Calculated properties

HfCu$_2$Al [Fm-3m, #225], on the lattice of TiCu2Al / PBEsol / density of states within about 0.2 eV of the Fermi level: 0.281 states/eV per atom / mean Fermi velocity: 7.901 10⁵ m/s / Drude plasma energy (mean over directions): 5.931 eV / resistivity times mean free path, ρλ (mean over directions): 11.04 10⁻¹⁶ Ω m²
Hf2S [P63/mmc], +2.4% uniaxial strain along [11-20], other dimensions held / SCAN / density of states within about 0.2 eV of the Fermi level: 0.420 states/eV per atom
Cd3Ga2 [P-3m1] / HISS+SOC / density of states within about 0.2 eV of the Fermi level: 0.246 states/eV per atom / elastic constant C11: 50.65 GPa / elastic constant C12: 44.45 GPa / elastic constant C13: 40.21 GPa / elastic constant C33: 51.69 GPa / elastic constant C44: -8.06 GPa
Ag$_2$Sb [Fm-3m, #225] / HSE06 / density of states within about 0.2 eV of the Fermi level: 0.332 states/eV per atom / mean Fermi velocity: 10.67 10⁵ m/s
white tin (Sn), +2.4% biaxial strain in the (100) plane, other dimensions held / PBEsol / density of states within about 0.2 eV of the Fermi level: 0.494 states/eV per atom / mean Fermi velocity: 12.32 10⁵ m/s / Drude plasma energy (mean over directions): 8.928 eV / resistivity times mean free path, ρλ (mean over directions): 8.378 10⁻¹⁶ Ω m² / energy relative to the unstrained cell: 9.634 meV/atom / mean in-plane stress, positive in tension: 2.366 GPa
Rh$_2$PtAl$_3$ [P4/mmm, #123], on the lattice of Rh2CuAl3 / PBEsol / density of states within about 0.2 eV of the Fermi level: 0.451 states/eV per atom / Drude plasma energy (mean over directions): 5.460 eV / Drude plasma energy (in the basal plane): 5.277 eV / Drude plasma energy (along c): 5.809 eV / resistivity times mean free path, ρλ (mean over directions): 10.41 10⁻¹⁶ Ω m² / resistivity times mean free path, ρλ (in the basal plane): 11.52 10⁻¹⁶ Ω m²
Nb$_6$RuSn [Pm-3, #200] / LDA / density of states within about 0.2 eV of the Fermi level: 0.880 states/eV per atom
K$_2$TiRuC$_6$ [Fm-3m, #225], on the lattice of K2TiRuO6 / r2SCAN / density of states within about 0.2 eV of the Fermi level: 0.410 states/eV per atom
GeSe [Cmcm, #63] / mBEEF / density of states within about 0.2 eV of the Fermi level: 0.052 states/eV per atom
Hf$_2$Ta$_2$CN$_2$ [Imm2, #44] / BEEF-vdW / density of states within about 0.2 eV of the Fermi level: 0.375 states/eV per atom
Sc$_3$Zn$_2$Ga [P-3m1, #164] / HSE06 / density of states within about 0.2 eV of the Fermi level: 0.500 states/eV per atom
Hf$_2$ZrPb$_3$ [Cmmm, #65] / AM05 / density of states within about 0.2 eV of the Fermi level: 0.455 states/eV per atom
Y$_2$ZnAl [Imm2, #44] / vdW-DF3-opt1 / density of states within about 0.2 eV of the Fermi level: 0.848 states/eV per atom / mean Fermi velocity: 2.830 10⁵ m/s / energy relative to the Fm-3m structure: 72.49 meV/atom
NbRu$_7$ [P-6m2, #187] / PBEsol / density of states within about 0.2 eV of the Fermi level: 0.860 states/eV per atom / shear modulus (Hill average): 138.2 GPa / Young's modulus (Hill average): 361.3 GPa / elastic constant C11: 537.7 GPa / elastic constant C12: 218.1 GPa / elastic constant C13: 173.4 GPa
PdCu$_2$ [Fd-3m, #227] / optPBE-vdW / density of states within about 0.2 eV of the Fermi level: 0.338 states/eV per atom
CaZn3Al [I4mm], at 2 GPa / TASK / density of states within about 0.2 eV of the Fermi level: 0.348 states/eV per atom
Ca$_2$Rh$_3$Ni [R-3m, #166], -2% uniaxial strain along [1-100] / r²SCAN+rVV10 / density of states within about 0.2 eV of the Fermi level: 0.809 states/eV per atom / energy relative to the unstrained cell: 3.387 meV/atom / uniaxial stress, positive in tension: -3.243 GPa
LaNiO2 [P4/mmm] / PBEsol / density of states within about 0.2 eV of the Fermi level: 0.315 states/eV per atom / mean Fermi velocity: 4.856 10⁵ m/s / largest spin moment on one atom: 0.077 μB / spin polarisation near the Fermi level: -6.69 %
Li$_2$Ni$_3$Si [R-3m, #166] / LDA (VWN)+SOC / density of states within about 0.2 eV of the Fermi level: 0.462 states/eV per atom
Ti4PtPd [P4/mmm] / HSE06 / density of states within about 0.2 eV of the Fermi level: 0.460 states/eV per atom
Ag$_2$AsS$_3$ [Imm2, #44], -4.5% biaxial strain in the (100) plane, other dimensions held / optB88-vdW (remark: doubtful: the average over energy may be far from the value at the Fermi level itself, and can even change the other way) / density of states within about 0.2 eV of the Fermi level: 0.652 states/eV per atom
Sb$_2$Al$_3$P$_5$ [I-4m2, #119], at 3 GPa / HSE06 / density of states within about 0.2 eV of the Fermi level: 0.121 states/eV per atom
Ba$_4$CuZn [P4/mmm, #123] / optPBE-vdW / density of states within about 0.2 eV of the Fermi level: 1.165 states/eV per atom
V$_3$C$_2$ [R-3c, #167] / LDA / density of states within about 0.2 eV of the Fermi level: 0.674 states/eV per atom